Q: What does r2SCAN meta-GGA give for ScCoNiP2 in I-4m2?
A: The principal EFG component V$_{zz}$ at the Sc site is -0.66 ×10²¹ V/m², the Sc-site field-gradient asymmetry parameter is 0.00, the abs(C$_{Q}$) for Sc is 3.53 MHz, the frequency of the uppermost Sc NQR line is 0.756 MHz, the principal EFG component V$_{zz}$ at the Co site is -4.33 ×10²¹ V/m² and the Co-site field-gradient asymmetry parameter is 0.00.

Task: estimate the r2SCAN meta-GGA result for VRhIr6 in P4/mmm.
Answer: plasma frequency 6.60 eV, rms electron group velocity at E$_{F}$ 5.21 ×10⁵ m/s, ρ·λ 6.44 ×10⁻¹⁶ Ω m², ħω_p,min 6.18 eV, max. plasma freq. 6.79 eV and figure of merit ρλ along the optimal transport axis 6.35 ×10⁻¹⁶ Ω m²

Task: estimate the r²SCAN+rVV10 result for C$_{14}$H$_{16}$AlNS$_{2}$ in P-1, #2.
Answer: hole mass 2° off the a-axis 3.2 m_e, hole effective mass m$_{h}$* at 2° from the (001) normal 10 m_e and m$_{h}$* (⊥ ac plane) 47 m_e

Q: What does r2SCAN meta-GGA give for VCrPd in P4/nmm, #129?
A: The unscreened free-carrier plasma energy ħω_p is 2.26 eV, the minimum principal-axis bare plasma energy ħω_p,min is 1.62 eV, the lowest volume plasmon energy E$_{p}$ is 10.75 eV, the solar absorptivity of the opaque material is 40 %, the VLT (10 nm film) is 17 % and the width of the hyperbolic frequency range is 0.00 eV.